DFT results

compound	case	theory	remark	log10 of the reaction frequency per molecule (s⁻¹) in 100 Pa of co-reactant at 200 °C	log10 of the reaction frequency per molecule (s⁻¹) in 100 Pa of co-reactant at 300 °C	log10 of the reaction frequency per molecule (s⁻¹) in 100 Pa of co-reactant at 400 °C
gas-phase reaction Rh(allyl)(C2H4)2 + NH3 → Rh(NH2)(C2H4)2 + propene	-	transition-state theory on r2SCAN-D4//PBE0-D3(BJ)	not checked against measurements; the saddle lies below the separated products; the barrier from the reactants' complex may be much higher	-5.2	-3.9	-3.0
gas-phase reaction Zr(MeCp)2Me(OMe) + H2O → Zr(MeCp)2Me(OH) + MeOH	-	transition-state theory on PBE0-D3(BJ)	not checked against measurements; the saddle lies below the separated products; the barrier from the reactants' complex may be much higher	-0.1	0.2	0.4
gas-phase reaction SiMe3(NMe2) + NH3 → SiMe2(NH2)(NMe2) + CH4	-	transition-state theory on CCSD(T)//PBE0-D3(BJ)	not checked against measurements; the barrier from the reactants' complex may be much higher	-22.1	-17.9	-14.9
gas-phase reaction Rh(iPr-amd)(chd) + H2 → RhH(chd) + HiPr-amd	chd: 1,3-cyclohexadiene, iPr-amd: N,N'-diisopropylacetamidinato	transition-state theory on ωB97M(2)//PBE0-D3(BJ)	not checked against measurements; the saddle lies below the separated products; oxidative addition wasn't searched	-7.7	-4.4	-2.1
gas-phase reaction RhI3 + NH3 → RhI2(NH2) + HI	-	transition-state theory on ωB97M(2)//PBE0-D3(BJ)	not checked against measurements; the saddle lies below the separated products; a ground state's spin is unsure; the barrier from the reactants' complex may be much higher	-4.2	-2.9	-2.0
the gas-phase reaction InMe3 + NH3 → InMe2(NH2) + CH4	-	transition-state theory on CCSD(T)//PBE0-D3(BJ)	not checked against measurements; the barrier from the reactants' complex may be much higher	-5.7	-4.2	-3.1
gas-phase reaction Te(NEt2)2 + H2O → Te(NEt2)(OH) + HNEt2	-	transition-state theory on ωB97M(2)//PBE0-D3(BJ)	not checked against measurements; the barrier from the reactants' complex may be much higher	-2.0	-1.3	-0.8
the gas-phase reaction TaCl5 + HF → TaFCl4 + HCl	-	transition-state theory on r2SCAN-D4//PBE0-D3(BJ)	not checked against measurements; the reactants first form a complex; the barrier from the reactants' complex may be much higher	4.7	4.4	4.3